Computed values

## Mn2GeBr6 (space group C2/m), nanosheet, 1 layer
r2SCAN+SOC results
highest spin magnetic moment among all atomic sites: 4.515 μ_B
largest absolute orbital contribution to an atom's magnetic moment: 0.006 μ_B

## Ni2PtF8, (001) film, about 8 Å thick (on the ordered crystal's own axes)
HISS results
remark: not the ground state
highest spin magnetic moment among all atomic sites: 1.792 μ_B

## Ag3MnP2O8 (space group P-1)
PBEsol+U results
highest spin magnetic moment among all atomic sites: 3.792 μ_B

## MnCr2O8, nanosheet
SCAN+rVV10 results
highest spin magnetic moment among all atomic sites: 2.614 μ_B

## tetragonal Ba2CoSi2O7
r2SCAN+rVV10 results
highest spin magnetic moment among all atomic sites: 2.568 μ_B

## cotunnite-type manganese(II) fluoride (space group Pnma), (010) surface, 10.5 Å film
HSE results
remark: not the ground state
highest spin magnetic moment among all atomic sites: 4.452 μ_B

## VSn3S6Se2 (space group Cm)
DFT-LDA results
highest spin magnetic moment among all atomic sites: 0.896 μ_B

## double perovskite Ca2FeOsO6 (space group P21/c), (010) surface, 11.0 Å film
r2SCAN+rVV10 results
highest spin magnetic moment among all atomic sites: 3.949 μ_B

## RbAmCO5 (space group P63/mmc)
N12 results
highest spin magnetic moment among all atomic sites: 4.358 μ_B

## PbFe2SnO6 (space group Pmn21)
r²SCAN results
remark: not the ground state
highest spin magnetic moment among all atomic sites: 4.125 μ_B

## LiCeCu2P2 (space group P-3m1), (11-20) surface, 4.0 Å film
optPBE-vdW results
highest spin magnetic moment among all atomic sites: 0.869 μ_B

## NbSi15N16O8 (space group P1)
AM05 results
highest spin magnetic moment among all atomic sites: 0.726 μ_B